Calculated properties

Task: estimate the r2SCAN meta-GGA result for rhombohedral (R3m) InGaZnO4 in which 4% of the Zn is replaced by Zr ([Zr] = 4.9×10²⁰ cm⁻³) (crystal with Ga and Zn in separate layers, periodic array of neutral dopants, at the undoped r2SCAN lattice, no spin-orbit coupling) (remark: the same calculation in HSE06 missed its lab check).
Answer: theoretical E_g(doped) − E_g(undoped), taken between host-like band edges 0.004 eV

Q: What does r²SCAN on r²SCAN+rVV10 geometries give for 2H-MoS2 (P63/mmc) with Ti on 2% of the Mo sites (3.7×10²⁰ cm⁻³) (bulk layered crystal, periodic array of neutral dopants, at the undoped r2SCAN+rVV10 lattice, no spin-orbit coupling) (remark: not checked against measurements; its carriers just fill a band of the ordered array, and might be free in a random alloy)?
A: The theoretical E_g(doped) − E_g(undoped), taken between host-like band edges is -0.071 eV.

Q: What does LAK on r²SCAN geometries give for B-substituted InP (F-43m, In-site dopant fraction 6.25%, dopant concentration 1.2×10²¹ cm⁻³) (periodic array of neutral dopants, at the undoped r2SCAN+rVV10 lattice, no spin-orbit coupling) (remark: the same calculation in HSE06 missed its lab check)?
A: The theoretical E_g(doped) − E_g(undoped), taken between host-like band edges is -0.282 eV.

Task: estimate the LAK on r²SCAN+rVV10 geometries result for 2H-MoS2:Te (P63/mmc, 6.25% S-site substitution, [Te] = 2.3×10²¹ cm⁻³) (bulk layered crystal, periodic array of neutral dopants, at the undoped r2SCAN+rVV10 lattice, no spin-orbit coupling) (remark: the same calculation in HSE06 missed its lab check).
Answer: theoretical E_g(doped) − E_g(undoped), taken between host-like band edges -0.109 eV

Task: estimate the TASK on r²SCAN geometries result for AlAs (F-43m) with Si on 6.25% of the As sites (1.4×10²¹ cm⁻³) (periodic array of neutral dopants, at the undoped r2SCAN lattice, no spin-orbit coupling) (remark: the same calculation in HSE06 missed its lab check).
Answer: theoretical E_g(doped) − E_g(undoped), taken between host-like band edges -0.221 eV

Q: What does LAK on r²SCAN geometries give for β-Ga2O3 (space group C2/m) doped with 1.6×10²¹ cm⁻³ Ta (4.17% substitution on the Ga sublattice) (periodic array of neutral dopants, site beside 6 O, at the undoped r2SCAN lattice, site symmetry m, no spin-orbit coupling) (remark: the same calculation in HSE06 missed its lab check)?
A: The theoretical E_g(doped) − E_g(undoped), taken between host-like band edges is 0.056 eV.

Task: estimate the r2SCAN meta-GGA result for Si3Ge (P-4m2) with V on 2.08% of the Si sites (7.5×10²⁰ cm⁻³) (ordered alloy, periodic array of neutral dopants, site beside 2 Si and 2 Ge, at the undoped r2SCAN lattice, site symmetry mm2, no spin-orbit coupling) (remark: not checked against measurements; another form is close in energy, and other methods may prefer it; other states lie between the host-like edges).
Answer: theoretical E_g(doped) − E_g(undoped), taken between host-like band edges 0.253 eV

Q: What does TASK on r²SCAN geometries give for P-substituted ZnO (P63mc, Zn-site dopant fraction 2.78%, dopant concentration 1.2×10²¹ cm⁻³) (periodic array of neutral dopants, at the undoped r2SCAN lattice, site symmetry m, no spin-orbit coupling) (remark: the same calculation in HSE06 missed its lab check; another form is close in energy, and other methods may prefer it)?
A: The theoretical E_g(doped) − E_g(undoped), taken between host-like band edges is 0.154 eV.

Q: What does TASK on r²SCAN geometries give for GaAs (F-43m) with Hf on 6.25% of the Ga sites (1.4×10²¹ cm⁻³) (periodic array of neutral dopants, at the undoped r2SCAN lattice, no spin-orbit coupling) (remark: not checked against measurements)?
A: The theoretical E_g(doped) − E_g(undoped), taken between host-like band edges is 0.338 eV.

Q: What does r2SCAN meta-GGA give for rhombohedral (R3m) InGaZnO4 in which 1% of the O is replaced by H ([H] = 4.9×10²⁰ cm⁻³) (crystal with Ga and Zn in separate layers, periodic array of neutral dopants, site beside 1 Ga and 3 Zn, at the undoped r2SCAN lattice, no spin-orbit coupling) (remark: the same calculation in HSE06 missed its lab check)?
A: The theoretical E_g(doped) − E_g(undoped), taken between host-like band edges is 0.087 eV.

Q: What does r2SCAN meta-GGA give for cubic SrTiO3 (Pm-3m) with La at 6.25% of the Sr positions and a dopant density of 1.0 × 10²¹ /cm³ (periodic array of neutral dopants, at the undoped r2SCAN lattice, no spin-orbit coupling) (remark: the same calculation in HSE06 missed its lab check; forms that distort the whole host were lower)?
A: The theoretical E_g(doped) − E_g(undoped), taken between host-like band edges is 0.116 eV.

Q: What does LAK on r²SCAN geometries give for the F-43m InSb host with zinc incorporated at 6.25% of the indium lattice positions (9.0×10²⁰ cm⁻³) (periodic array of neutral dopants, at the undoped r2SCAN+rVV10 lattice, no spin-orbit coupling) (remark: the same calculation in HSE06 missed its lab check)?
A: The theoretical E_g(doped) − E_g(undoped), taken between host-like band edges is -0.012 eV.